Computed values

At the vdW-DF2 level, AlMe2Cl on the clean (110) surface of copper (coverage 0.93 per nm², intact) shows a shortest interfacial Al-Cu bond, adsorbate Al to substrate Cu of 2.74 Å.